DFT results

Formula; Space group; System; Theory; Remark; Spin-summed Fermi surface area [Å⁻²]; ⟨v_F⟩ [×10⁵ m/s]; Electronic density of states at the Fermi energy, N(E_F) [states/(eV atom)]
Ni5Ga3; Cmmm; with the a axis shorter than b; LAK; not checked against measurements; 23.1; 4.34; 0.466
C40 NbSi2; -; -; DFT-PBEsol; not checked against measurements; 15.7; 4.50; 0.375
MgCu2-type CaAl2; -; -; TASK; not checked against measurements; 24.9; 9.29; 0.362
CsCl-type ZnRh; -; -; DFT-PBEsol; not checked against measurements; 42.4; 7.52; 0.560